First-principles data

- gas-phase protolysis Ni(CH2CHCH2)Cp + PH3 → Ni(PH2)Cp + CH3CHCH2: PW6B95-D3(BJ)//ωB97X-D3(BJ) (remark: the same calculation in ωB97M-V missed its lab check on transition metals' reaction enthalpies) molar reaction enthalpy ΔrH at T = 298 K 31.5 kJ mol⁻¹
- gas-phase proton-transfer reaction Ta(NH2)2I3 + NH3 → Ta(NH2)3I2 + HI: PW6B95-D3(BJ)//ωB97X-D3(BJ) (remark: the same calculation in ωB97M-V missed its lab check on transition metals' reaction enthalpies) molar reaction enthalpy ΔrH at T = 298 K 46.3 kJ mol⁻¹
- vapor-phase ligand metathesis of WBr5 with AlH(CH3)2 giving WHBr4 and Al(CH3)2Br: PBE0-D3(BJ)//ωB97X-D3(BJ) (remark: not checked against measurements; strong spin-orbit coupling is left out) molar reaction enthalpy ΔrH at T = 298 K -94.5 kJ mol⁻¹
- gas-phase reaction of Sn(N(CH3)2)4 with Si2H6 to form Sn(N(CH3)2)3(SiH3) and SiH3N(CH3)2: ωB97M-V//ωB97X-D3(BJ) (remark: not checked against measurements) molar reaction enthalpy ΔrH at T = 298 K -69.5 kJ mol⁻¹, molar Gibbs energy change on reaction at 100 °C and a pressure of 1 bar -82.7 kJ mol⁻¹, molar Gibbs energy change on reaction at 200 °C and a pressure of 1 bar -86.1 kJ mol⁻¹, molar Gibbs energy change on reaction at 300 °C and a pressure of 1 bar -89.3 kJ mol⁻¹, molar Gibbs energy change on reaction at 400 °C and a pressure of 1 bar -92.5 kJ mol⁻¹